DFT results

crystal  space group  method  result
LiBr₃  R3̄m  r²SCAN+rVV10  nearest neighbours (Br–Br) 2.55 Å; nearest neighbours (Li–Br) 2.70 Å
CsBa₂Al₂F₁₁  I4/mmm  r2SCAN  electrons per atom (filled shells, F 2p) 5.7; band centre from the valence band top (filled shells, F 2p) -1.34 eV
YPdPt₄  F4̄3m  r2SCAN  energy of formation -0.76 eV per atom
Ba₂Pd₄CuGe₃  P4̄m2  r2SCAN  states at the Fermi level per eV per atom of its element (Ba 5d) 0.47; states at the Fermi level per eV per atom of its element (Pd 4d) 0.28; states at the Fermi level per eV per atom of its element (Cu 3d) 0.12; states at the Fermi level per eV per atom of its element (Ge 4s) 0.042; states at the Fermi level per eV per atom of its element (Ge 4p) 0.69
RbFe(SO₄)₂  P3̄  r²SCAN+U  mean electron mass 11.00 electron masses
LiEuAs  Pnma  r2SCAN  field gradient Vzz (Li) -0.05 ×10²¹ V/m²; field gradient's asymmetry (Li) 0.79; quadrupole coupling size (Li) 0.046 MHz; highest NQR line (Li) 0.025 MHz; field gradient Vzz (Eu) 6.20 ×10²¹ V/m²; field gradient's asymmetry (Eu) 0.10
Ag5Au2Sn  Pbam  r2SCAN  nearest neighbours (Ag–Au) 2.88 Å; nearest neighbours (Ag–Ag) 2.91 Å; nearest neighbours (Au–Sn) 2.91 Å
Sc₂Ir₂O₇  Fd3̄m  HSE06  sizes of the largest moments within atomic spheres (Ir) 0.53 μB
Co₃RhPt₄  Pmma  r2SCAN  site moments (Rh) 0.84 μB
SrNb₄O₁₁  P6₃22  HSE06  calculated band gap 4.21 eV
Rb3Zn2F8  R-3m  r2SCAN  nearest neighbours (Zn–F) 1.85 Å; nearest neighbours (Rb–F) 2.73 Å
MoAl₁₂  Im3̄  r2SCAN  states at the Fermi level per eV per atom of its element (Mo 4d) 0.47; states at the Fermi level per eV per atom of its element (Al 3p) 0.19
La₆In₅Sn  Cmmm  r2SCAN  states at Fermi level with spin-orbit coupling 0.40 per eV per atom
GdCrS₃  Pnma  r2SCAN  mean Bader charge (Gd) 1.94 e; mean Bader charge (Cr) 1.39 e; mean Bader charge (S) -1.11 e
RbSn₂(AsO₄)₃  R3̄c  HSE06  calculated least direct gap 4.22 eV; calculated band gap with spin-orbit coupling 4.22 eV; calculated least direct gap with spin-orbit coupling 4.22 eV
Ca₄IrO₆  R3̄c  r2SCAN  permittivity at 633 nm (ε1) 5.2; permittivity at 633 nm (ε2) 0.00
Mn₃GeS₇  P1  r²SCAN+rVV10  elastic constant (C24) -1.2 GPa; elastic constant (C25) -2.7 GPa; elastic constant (C26) -1.3 GPa; elastic constant (C34) 0.4 GPa; elastic constant (C35) -0.5 GPa; elastic constant (C36) -0.1 GPa
Bi4Ti3O12  Aea2  r2SCAN  energy of formation -2.28 eV per atom
Zr₅Ga₂Ge  I4/mcm  r2SCAN  site moments (Ga) -0.04 μB; site moments (Ge) -0.08 μB
Ca₆IrAu₂  P2₁/c  r2SCAN  volume 30.2 Å³ per atom
double perovskite Mn₂FeReO₆  -  r²SCAN+U  bulk over shear modulus 2.50; longitudinal sound speed 5.83 km/s; transverse sound speed 2.97 km/s; mean sound speed 3.33 km/s; Debye temperature 449 K; minimum lattice thermal conductivity 1.3 W/(m K)
EuCuScTe₃  Cmcm  r²SCAN+rVV10  band centre from the valence band top (filled shells, Sc 3d) -3.09 eV; electrons per atom (filled shells, Te 5s) 1.7; band centre from the valence band top (filled shells, Te 5s) -11.84 eV; electrons per atom (filled shells, Te 5p) 4.6; band centre from the valence band top (filled shells, Te 5p) -3.43 eV
LiTaSiO₅  P2₁/c  r2SCAN  energy above hull 0.0 meV/atom; cohesive energy 6.54 eV/atom; density 5.15 g/cm³; formation energy with spin-orbit coupling -2.984 eV/atom
Ca₂LaMg₉  R3̄m  r2SCAN  unscreened plasma energy of free electrons 3.60 eV; least unscreened plasma energy over polarisations 3.51 eV; lowest plasmon 10.22 eV; plasmonic quality −ε1/ε2 at 633 nm 1.1; sunlight absorbed by an opaque piece 27 %; daylight through a 10 nm film 35 %
Ca₃Zn₈Al₃  Immm  r2SCAN  calculated band gap 0.00 eV
V2ReSi  Ama2  r2SCAN  plasma frequency 4.18 eV; rms Fermi velocity 4.15 ×10⁵ m/s; resistivity times mean free path 11.9 ×10⁻¹⁶ Ω m²; lowest plasma frequency 4.09 eV; highest plasma frequency 4.23 eV; resistivity times mean free path along best axis 11.5 ×10⁻¹⁶ Ω m²
RhPt2Zn5  I4/mmm  r2SCAN  nearest neighbours (Pt–Zn) 2.64 Å; nearest neighbours (Rh–Zn) 2.68 Å; nearest neighbours (Zn–Zn) 2.68 Å
RbBiH2F8  P-1  r²SCAN+rVV10 shifted to the HSE06 gap  onset of direct absorption at 1 per μm 5.18 eV; calculated onset above band gap 0.04 eV; onset of direct absorption at 10 per μm 5.75 eV; direct absorption at 589 nm 0.00 per μm; efficiency of an ideal solar cell 0.5 μm thick by direct absorption 0.0 %
La₄Cu₂Ag₅  P2/m  r2SCAN  width of hyperbolic range 0.00 eV; mean interband ε2 from 800 to 2500 nm 37
Pd8Cu2Sb  C2/m  r2SCAN  states at Fermi level with spin-orbit coupling 0.49 per eV per atom
Ba₂Cu₇Al₁₂  P6̄  r2SCAN  electrons per atom (filled shells, Ba 5p) 5.9; band centre from the Fermi level (filled shells, Ba 5p) -13.15 eV; electrons per atom (filled shells, Cu 3d) 9.7; band centre from the Fermi level (filled shells, Cu 3d) -3.83 eV; electrons per atom (filled shells, Al 3p) 2.4; band centre from the Fermi level (filled shells, Al 3p) -3.49 eV
Ta6WAl  Pm-3  r2SCAN  colour CIELAB (L*) 81; colour CIELAB (a*) 2; colour CIELAB (b*) 3; colour CIELAB (C*) 4